Simulation summary

## Al3CrCd2O8 (R-3m, no. 166)
PBEsol+SOC results
maximum local spin moment: 2.820 Bohr magnetons
max. abs. orbital moment on a single atom: 0.025 Bohr magnetons

## Na3CrH6 (C2/m)
DFT (r2SCAN) results
maximum local spin moment: 2.980 Bohr magnetons
median optical excitation energy: 6.759 eV